{"formula": "LaMgAgSi2", "sg": "I-4m2", "xc": "DFT (r2SCAN)", "modulus of rigidity [GPa]": 48.3, "modulus of elasticity [GPa]": 121, "Poisson's coefficient ν": 0.25, "calculated density [g/cm^3]": 5.32, "K [GPa]": 80.8, "universal elastic anisotropy index": 0.12}
{"formula": "Sr₃Au₄", "sg": "R-3", "xc": "DFT (r2SCAN)", "interband ε2 averaged over 800–2500 nm": 24}